Formula & Space group & Case & Method & Remark & Result \\
\hline
porous organosilicate glass (SiCOH) with two methyl groups to three Si (modelled as Si27C18O45H54) & - & reaction Si-CH3 + CH3OH → Si-OCH3 + CH4 of one molecule with one Si-CH3 bond, at one 1.84 Å bond picked as typical, with the attacked Si bonded to 3 O and 1 C, and the leaving C to 3 H and 1 Si at angles of 109°, 111° and 112° to the bond & r2SCAN+rVV10 & this method missed its lab check on reaction energies; the glass is a bond-switching model & reaction energy E_rxn (w.r.t. the isolated molecule and bare glass, by-product outgassed, negative if downhill) -1.26 eV \\
(CH3)3CNH2* → CH3C(CH2)(CH3)NH2* + H* on Cp-precovered Ir(111) (1.9 Cp/nm²) & - & surface cell area 1.61 nm² & r2SCAN+rVV10//rev-vdW-DF2 & the same calculation in rev-vdW-DF2 missed its lab check on clean surfaces' barriers; the layer has a lower arrangement that the search missed; the clean surface's cell may differ in width & transition-state destabilization relative to the clean surface, both energies referenced to the gas (positive = less stable) 0.52 eV \\
IrAl & Pm-3m & random substitution of iridium by tungsten, 12% of Ir sites, equivalent to 6.1 per 100 total lattice sites & PBEsol & - & g(EF), electronic density of states per atom at the Fermi level 0.25 states/(eV atom) \\
monoclinic zirconia & - & La–La defect pair (La_Zr–La_Zr), charge -1, spin 1/2, about C1 symmetry, nucleus: La with 7 O at 2.21 to 2.54 Å, part of the defect, 2.54 Å from the atom with the most spin & DD-PBE0 on HSE06 geometries & this charge is never the stable one & Voronoi spin population of the atom 0.004 electrons \\